{"formula": "the reaction Al(Me-amd)(CH3)2* → Al(Me-amd)(CH3)* + CH3* on Ru(0001)", "case": "Me-amd: N,N'-dimethylacetamidinate", "xc": "rev-vdW-DF2", "remark": "this method missed its lab check", "energy of the transition state relative to the gas-phase reactant [eV]": -2.60}
{"formula": "the reaction Si2H6* → 2 SiH3* on Mo(110) precovered with 7.1 F per nm²", "case": "1.12 nm² cell", "xc": "rev-vdW-DF2", "remark": "this method missed its lab check on clean surfaces' barriers; the layer rearranges into a higher form than its reference, and a lower one may exist; further bonds break past the saddle", "energy of the transition state relative to the gas-phase reactant [eV]": -2.22}
{"formula": "SiHCl₃* → SiCl₃* + H* step on the Si-terminated PtSi(011) slab (axes b < a < c)", "xc": "RPBE//rev-vdW-DF2", "energy of the transition state relative to the gas-phase reactant [eV]": 0.57}
{"formula": "the reaction Ti(CH3)2Cp2* → Ti(CH3)2(Cp)* + (Cp)* on Al-terminated Al3Ti(110)", "xc": "RPBE//rev-vdW-DF2", "remark": "it probably has a faster way to split; only an estimate, as no saddle converged", "energy of the transition state relative to the gas-phase reactant [eV]": 2.22}
{"formula": "reaction Ir(EtCp)(chd)* → Ir(cyclo[C(CHCH3)CHCHCHCH])(chd)* + H* on Ir(111) precovered with 1.2 (EtCp) per nm²", "case": "1.61 nm² cell, chd: 1,3-cyclohexadiene", "xc": "r2SCAN+rVV10//rev-vdW-DF2", "remark": "the same calculation in rev-vdW-DF2 missed its lab check on clean surfaces' barriers; any barrier to entering the layer is left out", "energy of the transition state relative to the gas-phase reactant [eV]": -0.59}
{"formula": "SiH₄* → SiH₃* + H* on Si-terminated C54-TiSi₂(111) with 7.3 Cl/nm² preadsorbed", "case": "lateral cell area: 1.36 nm²", "xc": "r2SCAN+rVV10//rev-vdW-DF2", "remark": "the same calculation in rev-vdW-DF2 missed its lab check on clean surfaces' barriers; the layer has a lower arrangement that the search missed; the surface itself rearranges; counts from the reactant's rearranged layer; the top may be too high, as its layer is in a higher form than the reactant's; may include a further rebuilding of the surface; any barrier to entering the layer is left out", "energy of the transition state relative to the gas-phase reactant [eV]": 0.34}
{"formula": "reaction H2* → 2 H* on Al/Sc-terminated Al3Sc(111) precovered with 13.8 N per nm²", "case": "lateral cell area: 1.16 nm²", "xc": "rev-vdW-DF2", "remark": "this method missed its lab check on clean surfaces' barriers; the surface itself rearranges; counts from the reactant's rearranged layer; the layer is metastable", "energy of the transition state relative to the gas-phase reactant [eV]": 0.65}
{"formula": "reaction Ni(CO)4* → Ni(CO)3* + CO* on Al/Ni-terminated NiAl(110) precovered with 6.4 CO per nm²", "case": "lateral cell area: 0.94 nm²", "xc": "rev-vdW-DF2", "remark": "this method missed its lab check on clean surfaces' barriers; any barrier to entering the layer is left out", "energy of the transition state relative to the gas-phase reactant [eV]": 0.05}
{"formula": "the reaction AlH(CH3)2* → AlH(CH3)* + CH3* on Al-terminated θ-CuAl2(001) precovered with 21.9 Cu per nm²", "case": "1.46 nm² cell", "xc": "rev-vdW-DF2", "remark": "this method missed its lab check on clean surfaces' barriers; the layer has a lower arrangement that the search missed; the surface itself rearranges; counts from the reactant's rearranged layer; the top may be too high, as its layer is in a higher form than the reactant's; the layer is metastable", "energy of the transition state relative to the gas-phase reactant [eV]": -1.80, "energy of the transition state less that on the clean surface, both relative to the gas [eV]": -0.44}
{"formula": "reaction AlH2(Cp)* → AlH(Cp)* + H* on Al/Ir-terminated IrAl(110)", "xc": "RPBE//rev-vdW-DF2", "remark": "the saddle has no imaginary mode on a rigid slab", "energy of the transition state relative to the gas-phase reactant [eV]": -2.32}
{"formula": "reaction Rh(acac)(cod)* → Rh(cod)* + acac* on Rh(111) precovered with 10.2 H per nm²", "case": "1.57 nm² cell, acac: acetylacetonate, cod: 1,5-cyclooctadiene", "xc": "RPBE//rev-vdW-DF2", "remark": "any barrier to entering the layer is left out; DFT didn't follow the whole path", "energy of the transition state relative to the gas-phase reactant [eV]": 1.26}
{"formula": "SiF₃I* → SiF₃* + I* on the Si-terminated NbSi₂(10-12) surface", "xc": "RPBE//rev-vdW-DF2", "energy of the transition state relative to the gas-phase reactant [eV]": 0.50}
{"formula": "the reaction SiI3OC(CH3)(CHC(CH3)(O))* → acac* + SiI3* on Si-terminated MnP-type RhSi(011) (axes b < a < c)", "case": "acac: acetylacetonate", "xc": "RPBE//rev-vdW-DF2", "remark": "only an estimate, as no saddle converged; a reactant or product has no intact minimum; further bonds break past the saddle", "energy of the transition state relative to the gas-phase reactant [eV]": 0.06}
{"formula": "CH₃CH₂CH₂CH₃* dissociation to CH₃CH₂CH₂CH₂* + H* on the NiSi(111) surface exposing both Ni and Si", "xc": "RPBE//rev-vdW-DF2", "energy of the transition state relative to the gas-phase reactant [eV]": 1.71}
{"formula": "the reaction Al(N(CH3)2)3* → Al(N(CH3)2)2* + N(CH3)2* on Al/Rh-terminated RhAl(110) precovered with 12.4 F per nm²", "case": "1.77 nm² cell", "xc": "rev-vdW-DF2", "remark": "this method missed its lab check on clean surfaces' barriers; the layer has a lower arrangement that the search missed; the surface itself rearranges; the layer rearranges into a lower form than its reference; may include a further rebuilding of the surface", "energy of the transition state relative to the gas-phase reactant [eV]": -2.38}
{"formula": "the reaction SiCl3N(C(CH3)(NCH3))(CH3)* → Me-amd* + SiCl3* on Si-terminated CoSi2(111)", "case": "Me-amd: N,N'-dimethylacetamidinate", "xc": "rev-vdW-DF2", "remark": "this method missed its lab check; only an estimate, as no saddle converged", "energy of the transition state relative to the gas-phase reactant [eV]": 0.21}
{"formula": "Co(CO)₃(NO)* fragmentation step giving Co(CO)₃* + NO* on an Co(0001) slab", "xc": "rev-vdW-DF2", "remark": "this method missed its lab check; it probably has a faster way to split", "energy of the transition state relative to the gas-phase reactant [eV]": -2.63}
{"formula": "acac loss from adsorbed SiI₃OC(CH₃)(CHC(CH₃)(O)), giving acac* + SiI₃*, on Co/Si-terminated CoSi(100)", "case": "acac: acetylacetonate", "xc": "RPBE//rev-vdW-DF2", "remark": "only an estimate, as no saddle converged; further bonds break past the saddle", "energy of the transition state relative to the gas-phase reactant [eV]": 0.16}
{"formula": "*BCl₃ → *BCl₂ + *Cl over Ni(111)", "xc": "RPBE//rev-vdW-DF2", "energy of the transition state relative to the gas-phase reactant [eV]": 0.26}
{"formula": "IrSi(011) surface reaction SiCl₃OC(CH₃)(CHC(CH₃)(O)) → SiCl₂OC(CH₃)(CHC(CH₃)(O)) + Cl (all species adsorbed, Si termination, axes b < a < c)", "xc": "optB88-vdW//rev-vdW-DF2", "remark": "the same calculation in rev-vdW-DF2 missed its lab check", "energy of the transition state relative to the gas-phase reactant [eV]": -1.53}